Calculated properties

rev-vdW-DF2 gives FeNi2Br6 (space group C2/m) a largest atomic spin magnetic moment of 3.492 μB.

DFT (PBEsol) gives a PtSiZr(110) slab (space group #216) (6.4 Å slab) a surface energy of 2.2 J m-2.

PBE+D3(BJ) gives a defect stannite In2Se4Zn(101) slab (10.5 Å slab) an IP of 5.7 eV.

HSE06@PBE gives a sheet of BiSbSe2I2 (space group Pmc21) (1 layer) an electron affinity (EA) of 4.3 eV.

DFT-LDA gives a neutral missing aluminum atom (VAl) in Al2Mg (space group #164) (27-atom simulation cell) a N(E) within ~0.4 eV of E_F of 0.384 states/eV per atom.

HSE06 hybrid DFT gives the (100) surface of TiO2(B) (space group C2/m) (5.8 Å film) an electron affinity (EA) of 4.0 eV. In experiments on TiO2 (phase not stated), the electron affinity is 4 eV.

DFT (PBEsol) gives an ilmenite-type O3TiZn(11-20) slab (7.6 Å slab) an IP of 7.0 eV.

optB86b-vdW predicts that C6NbTa5 (space group #10) has a N(E) within ~0.4 eV of E_F of 0.318 states/eV per atom.